Simulation summary

formula	space group	case	functional	remark	result
adsorbate-free W(110)	-	band of the bend of CH bonded to two C and W (mixed with the C-C stretch of CH bonded to two C and W; the 7th highest in wavenumber of 7 such; 3 modes per cell) at the reacting site after the step aniline → NHPh* + H* (aniline dissociates at a bond to H), cell area 1.1 nm²	r²SCAN+rVV10	the product may have lower forms	contribution of the assigned motion to the band 64 %
reaction Cu(hfac)2(g) + 7 N2O(g) → Cu(s) + 5/2 CF4(g) + 7/2 CO2(g) + 4 CO(g) + 7 N2(g) + 2 HF(g)	-	hfac: hexafluoroacetylacetonate	rev-vdW-DF2	this method missed its lab check, putting depositions too far uphill	ΔEel for the reaction -15.23 eV; reaction free energy ΔG(T = 200 °C, pi = 1 bar for each gas) -24.09 eV; reaction free energy ΔG(T = 300 °C, pi = 1 bar for each gas) -25.76 eV; reaction free energy ΔG(T = 400 °C, pi = 1 bar for each gas) -27.43 eV
adsorbed HCOO on Mo(110) with preadsorbed C6H6 at 1.7 per nm²	-	surface cell area 1.75 nm²	optB88-vdW//rev-vdW-DF2	the same calculation in rev-vdW-DF2 missed its lab check on clean surfaces	formation energy E_f with respect to gaseous H2O, CH4 and H2 -0.29 eV
Si3N4 on the polar faces of GaN	-	N atom (bonded to 2 Si at 1.63 to 1.65 Å with an angle of 117°; 2.7 Å from the defect's centre; 3.5 Å into the amorphous Si3N4 from the interface at the Ga face (0001) of GaN) at an N vacancy (charge -1; 5.1 Å into the amorphous Si3N4 from the interface at the Ga face (0001) of GaN) in a stack	HSE06 hybrid DFT	one small model of the interface; includes a wider rearrangement of the stack; atoms move off their sites; a lower structure may be missing	net charge on N from ground-state IAO population analysis -1.17 e
Nb4N3	I4/mmm	interstitial Ge	r2SCAN meta-GGA	not checked against measurements	solution energy of Ge relative to bulk Ge 3.74 eV
MoO2Cl2 adsorbate on As–S-paired GaAs(100)-(2×2)	-	0.78 intact molecules per nm²	r²SCAN+rVV10	-	surface deformation energy 0.19 eV; deformation energy of the adsorbate 0.81 eV; adsorbate-surface interaction energy E_int at the adsorbed geometry -1.77 eV; ΔEc,nl on adsorption (nonlocal dispersion term) -0.33 eV; zero-point vibrational energy difference upon adsorption 0.01 eV; top harmonic vibrational wavenumber of the adsorbate 1006 1/cm
monoclinic hafnium oxide	-	complex of an Y atom occupying a Hf lattice site and a C atom occupying an O lattice site (YHf–CO), charge +2, spin 1/2, on the O site with 3 Hf at a mean 2.08 Å, about C1 symmetry, nucleus: Hf with 7 O at 2.09 to 2.20 Å, 2.92 Å from the atom with the most spin	r²SCAN on HSE06 geometries	the isotropic part lacks core polarization	isotropic hyperfine coupling constant of ¹⁷⁷Hf 20.2 MHz; axial part (A∥ − A_iso)/2 of the ¹⁷⁷Hf hyperfine tensor 2.04 MHz
InAl3As4	P-43m	Cl on As's site, an ordered alloy, with the pure elements as reservoirs	r²SCAN with HSE06 band edges	not checked against measurements	formation energy for EF in the middle of the band gap 0.94 eV; ground-state defect charge for EF − EV = Eg/2 2 e